Calculated properties

formula, symmetry, system, method, remark, result
InP, F-43m, "interstitial F at the P core of the 90° Shockley partial, Burgers vector 1/6⟨112⟩, line along ⟨110⟩, glide plane (111), core structure: glide set, with the double-period reconstruction, one defect per 16.7 Å of line", HSE06 on r2SCAN geometries, "the same calculation in r2SCAN missed its lab check in Si; includes the potential of a charged line, which depends on the cell", binding energy to the dislocation (positive = attractive) at a Fermi level 0.55 eV above the VBM 0.85 eV; binding energy to the dislocation (positive = attractive) at a Fermi level 1.35 eV above the VBM 0.85 eV
amorphous indium-gallium oxide (3:1 In:Ga), -, "O atom (bonded to 3 In; 2.81 Å from the defect) at interstitial H (charge -1; as H on metal; nearest metals In at 1.8 Å, In at 2.1 Å, In at 2.8 Å, In at 2.9 Å and In at 3.5 Å)", r²SCAN, such values missed their lab check; a learned potential made the glass; usually not the lowest form at this charge, ¹⁷O quadrupolar coupling constant C_Q 5.60 MHz; asymmetry parameter η of the electric field gradient tensor 0.42
the reaction Ru(cymene)(chd)* → Ru(chd)* + cymene* on Ru(0001) precovered with 5.0 O per nm², -, "1.59 nm² cell, chd: 1,3-cyclohexadiene, cymene: p-cymene", harmonic transition-state theory on RPBE//rev-vdW-DF2, "DFT didn't follow the whole path; may be too fast, as any rise to the separated fragments isn't counted; the reactant is unbound in this method, so this means little", log10 of the forward rate constant in s⁻¹ at 200 °C -8.2; log10 of the forward rate constant in s⁻¹ at 300 °C -4.8; log10 of the forward rate constant in s⁻¹ at 400 °C -2.3
orthorhombic antimony(III) selenide, "Pnma, no. 62", interstitial Cr, DD-RSH-CAM, a lower state may be missing; this method missed its lab check on levels, "ZPL position for electron capture by a center of charge +3 1.06 eV; dFC (electron capture, initial charge state +3) 0.40 eV; mean phonon energy of the q → q − 1 electron-capture transition with q = +3 16 meV; lower bound to the Huang-Rhys S factor for electron capture at a centre in charge state +3 24.9; configuration-coordinate crossing-point barrier for electron capture by the +3 charge state 0.27 eV; photoluminescence peak energy for radiative recombination of a conduction-band electron with the defect in charge state +3 0.66 eV"
B3 aluminium arsenide, -, "Be-for-Al substitution complexed with an As monovacancy, charge -1, Cs symmetry, local vibrational mode: the 2nd highest of 3", PBEsol at r2SCAN's lattice, -, "harmonic vibrational frequency (64-site supercell, single k-point) 551 cm-1"
"HfO2(-111) (monoclinic, hydroxylated, terminal OH 2.3/nm², bridging OH 2.3/nm²)", -, "band of the skeletal bend at W bonded to five F and two O (mixed with the skeletal bend at Hf bonded to F and six O; one mode per cell) at the reacting site after the step O-H* + WF6 → O-WF5* + HF, 1.3 nm² per periodic cell", r2SCAN+rVV10, "such values missed their lab check in r2SCAN+rVV10; other bonds also changed, which the equation doesn't show; the product may have lower forms; less sure, as it couples to atoms that were held", harmonic frequency ω 318 cm-1; harmonic frequency with H replaced by D 317 cm-1
"(Li, Si)-codoped w-GaN with Li on 4.17% and Si on 8.33% of cation sites", -, "σ = 0, Ga42Si4Li2N48 SQS (one configuration), lowest path found for P reversal of 48 f.u., no constraint on the path", r2SCAN+rVV10, not checked against measurements, polarisation switching barrier 111.1 meV per formula unit
isolated Cu adatom on a 1T-PtS2 monolayer, -, -, r2SCAN+rVV10, this method missed its lab check on metal adatoms; may depend on the cell and k-mesh, adsorption energy relative to the free atom (negative = bound) -2.256 eV